| formula | system | functional | remark | result |
|---|---|---|---|---|
| P21/c monoclinic phase of Hf0.5Zr0.5O2 with Ti dopants occupying 12.5% of cation sites | clamped to the polar phase's (111) plane at +2% biaxial strain, in its own lowest orientation, one quasi-random Hf14Zr14Ti4O64 cell | r2SCAN+rVV10 | - | mean Bader charge of Ti 2.35 e; mean Bader charge of Hf 2.72 e; mean Bader charge of Zr 2.68 e; mean Bader charge of O -1.33 e |
| the aqueous oxidation of the Si-Sb bond of SiH2(OH)-SbH2 (a cluster model of antimony-doped silicon) by H2O2 with F⁻ | 3 further explicit waters, etchant at 1 mol/L, its parts already together, multistep oxidation | PBE0-D3(BJ)/SMD//B3LYP-D4 | this method missed its lab check; the change with temperature is unreliable | log10 of the Eyring rate per bond in s⁻¹ (80 °C, 1 mol/L of preassociated etchant) 1.7 |
| H2 adsorbed on CO-precovered Mo(321) with 9.0 CO per nm² | 1.11 nm² cell | rev-vdW-DF2 | the layer has a lower arrangement that the search missed; the search may have missed a lower arrangement of the layer | shortest bond from adsorbate H to surface Mo 1.99 Å; H-H bond length within the adsorbate 0.81 Å |
| atomic H adsorbed on Al-terminated γ-TiAl(110) precovered with 4.4 Al(CH3) per nm² | 1.37 nm² cell | rev-vdW-DF2 | - | shortest bond from adsorbate H to surface Ti 1.87 Å; shortest bond from adsorbate H to surface Al 1.97 Å |